First-principles data

When H loss from cyclo[C(CHCH$_{3}$)CHCHCHCH]* to the surface, giving cyclo[C(CHCH$_{2}$)CHCHCHCH]* + H*, on Ru(10-11) is calculated with harmonic transition-state theory on optB88-vdW//rev-vdW-DF2 (remark: the same calculation in rev-vdW-DF2 missed its lab check on barriers), the log10 of the rate constant of the forward reaction in s⁻¹ at 200 °C is 9.7, the log10 of the rate constant of the forward reaction in s⁻¹ at 300 °C is 10.3, the log10 of the rate constant of the forward reaction in s⁻¹ at 400 °C is 10.7, the log10(k$_{rev}$/s⁻¹) at 300 °C, per site at unit coverages is 6.1 and the log10 of the reactive sticking probability at 300 °C is 0.0. We ran harmonic transition-state theory on RPBE//rev-vdW-DF2 on the elementary step RhCl3* + * → RhCl2* + Cl* on Rh(211) (remark: it probably has a faster way to split) and found that its log10 of the rate constant of the forward reaction in s⁻¹ at 200 °C is 11.7, its log10 of the rate constant of the forward reaction in s⁻¹ at 300 °C is 11.9, its log10 of the rate constant of the forward reaction in s⁻¹ at 400 °C is 11.9, its log10(k$_{rev}$/s⁻¹) at 300 °C, per site at unit coverages is 6.4 and its log10 of the reactive sticking probability at 300 °C is 0.0. When N$_{2}$(ads) → 2 N(ads) on Mo(110) with 10.7 preadsorbed O atoms per nm² (lateral cell area: 1.12 nm²) is calculated with harmonic transition-state theory on optB88-vdW//rev-vdW-DF2 (remark: the same calculation in rev-vdW-DF2 missed its lab check on clean surfaces' barriers; the layer has a lower arrangement that the search missed; the barrier may be far too high, as the path may not begin at the reactant's lowest pose; the layer rearranges into a higher form than its reference, and a lower one may exist), the log10 of the rate constant of the forward reaction in s⁻¹ at 200 °C is -1.8, the log10 of the rate constant of the forward reaction in s⁻¹ at 300 °C is 0.6, the log10 of the rate constant of the forward reaction in s⁻¹ at 400 °C is 2.2 and the log10 γ (reaction probability per gas-phase collision with the surface, no blocking by the layer, 300 °C) is -9.1. We ran harmonic transition-state theory on optB88-vdW//rev-vdW-DF2 on the reaction C2H4* + O* → CH2CH* + OH* on Ir(211) (remark: the same calculation in rev-vdW-DF2 missed its lab check on barriers) and found that its log10 of the forward rate coefficient in s⁻¹ per surface site at 200 °C, for unit coverages of the reactants is -4.6, its log10 of the forward rate coefficient in s⁻¹ per surface site at 300 °C, for unit coverages of the reactants is -1.5, its log10 of the forward rate coefficient in s⁻¹ per surface site at 400 °C, for unit coverages of the reactants is 0.7 and its log10(k$_{rev}$/s⁻¹) at 300 °C, per site at unit coverages is -1.8.